Calculated properties

## α-cristobalite SiO2(101) surface with 4.9 single silanol groups per nm², N atom (in C10H23MoN3; bonded to C and Mo; accepting an H bond from O; one of 2 alike) of the adsorbed product of the step O-Mo(NtBu)2(NMe2)* + O → O-Mo(NtBu)2(NMeCH2)* + OH (earlier: Mo(NtBu)2(NMe2)2 binds at O-H and loses NMe2 as HNMe2), θ = 0.61 nm⁻²
r2SCAN ΔSCF on r2SCAN+rVV10 geometries results
remark: not checked against measurements; the product may have lower forms
core-level N 1s binding-energy shift (relative to N bonded to C and Mo in gaseous Mo(NtBu)2(NMe2)2): 0.57 eV
initial-state part of the N 1s shift (relative to N bonded to C and Mo in gaseous Mo(NtBu)2(NMe2)2): 1.08 eV
final-state (screening) part of the N 1s shift (relative to N bonded to C and Mo in gaseous Mo(NtBu)2(NMe2)2): -0.51 eV